First-principles data

tetragonal In₂SbBi in I4̄2d; r²SCAN; density 6.314 g/cm^3; ⟨d_NN⟩ 2.865 Å; lattice parameter a 6.657 Å; lattice parameter c 13.30 Å; mean In-site bond distance (CN = 4) 2.882 Å
orthorhombic Ti₃InN in Pmmm; SCAN; electronic DOS in a window of about ±0.2 eV centered on the Fermi energy 0.659 states/eV per atom
Zr5TaIr2 in P-4m2; r²SCAN; electronic DOS in a window of about ±0.2 eV centered on the Fermi energy 1.068 states/eV per atom
rhombohedral RbLuTe₂ in R3̄m; AM05; CBM effective mass 0.42 mₑ
hexagonal Fe₃GaSb₂ in P6/mmm; GGA-PBEsol; transverse wave speed c_T in a polycrystalline solid 2.549 km/s; Debye temperature from elastic constants 336.4 K
BaSi2 in P4332, -2% biaxial strain in the (111) plane; MACE-MPA-0 (machine-learned potential); strain energy 7.386 meV per atom; average in-plane stress (σ_xx + σ_yy)/2 (tensile > 0) -2.398 GPa
trigonal MgHgZnS₃ in P3m1; HSE; theoretical E_g^dir 1.760 eV
hexagonal TiRu₃ in P6₃/mmc; MACE-MPA-0 (machine-learned potential); incompressibility 244 GPa
tetragonal ZnAc₂O₄ in I4/mmm; MACE-MPA-0 (machine-learned potential); mean atomic volume 15 Å³ per atom
tetragonal Ba₂Sr₂Zn₄Si₃Ge in I4mm; GAM (remark: doubtful); electronic DOS in a window of about ±0.4 eV centered on the Fermi energy 0.184 states/eV per atom
monoclinic CsRb₃AuICl₂ in Pm; MACE-MPA-0+D3(BJ) (machine-learned potential) (remark: without LO-TO splitting); highest-frequency Γ mode without LO–TO splitting 131 cm-1
orthorhombic V₂BC in Amm2; r2SCAN+SOC; mean atomic volume 9 Å³ per atom